First-principles data

1. ordered Ga0.5Al0.5O [R-3m], substitutional N on the O site (NO), sublattice concentration 1/14: LDA computed gap between filled and empty levels 0.000 eV
2. CaSi2O5 [P-1], V substituting for Si (site 5 of 5), 1 in 8: r²SCAN+rVV10 computed gap between filled and empty levels 0.940 eV
3. titanite-type CaAlTaO5, substitutional Ge on the Al site (GeAl), sublattice concentration 1/4: PBEsol computed gap between filled and empty levels 0.000 eV
4. SrSnS2 [Pmc2_1], substitutional Br on the S site (BrS) (next to 4 Sn and 2 Sr), sublattice concentration 1/16: r2SCAN computed gap between filled and empty levels 0.000 eV
5. In2Ga2Al3Sb7 [Imm2], Cd substituting for Al (site 1 of 2), 1 in 6: optB86b-vdW computed gap between filled and empty levels 0.000 eV
6. ScVCr2O6 [R3], substitutional Mg on the Cr site (Mg_Cr) (site 1 of 2), sublattice concentration 1/8: HSE06 computed gap between filled and empty levels 0.597 eV, net spin moment of the cell 14 μB, largest spin moment on one atom 2.591 μB
7. Si6Ge5Sn [Pm]: GFN1-xTB (tight binding) computed gap between filled and empty levels 0.051 eV
8. Cs3K2AuAs2 [R-3m], neutral Au antisite on the As site (AuAs), supercell size: 32 atoms: HSEsol+SOC computed gap between filled and empty levels 0.608 eV
9. RbGaBiH [P3m1]: r²SCAN+rVV10 computed gap between filled and empty levels 0.118 eV
10. Bi3Te2Se [P-3m1], neutral Te vacancy (site 2 of 2), 36-atom cell: optB88-vdW computed gap between filled and empty levels 0.058 eV
11. MoGa3 [P42/mnm]: OFR2 computed gap between filled and empty levels 0.090 eV
12. Zn-kapellasite (H6Cu3ZnO6Cl2), neutral H vacancy defect (VH), supercell size: 36 atoms: HSE06 computed gap between filled and empty levels 1.213 eV, net spin moment of the cell 5 μB, largest spin moment on one atom 0.772 μB
13. open-framework Si (Si24) [Cmcm], Be at a substitutional site (BeSi) (site 2 of 3), 4.17% Be substitution: r2SCAN computed gap between filled and empty levels 0.000 eV
14. LiCoPO4 [C2/c], neutral Co-on-Li antisite, 42-atom cell: HSE06 computed gap between filled and empty levels 1.406 eV, net spin moment of the cell 20 μB, largest spin moment on one atom 2.702 μB
15. InGa3Al3N7 [R3m], neutral Ga vacancy defect (VGa) (site 2 of 3), supercell size: 42 atoms: HSE06 computed gap between filled and empty levels 0.646 eV, net spin moment of the cell 3 μB, largest spin moment on one atom 0.623 μB
16. BaCe2ZnS5 [I4/mcm]: HSE06 computed gap between filled and empty levels 1.615 eV, largest spin moment on one atom 0.963 μB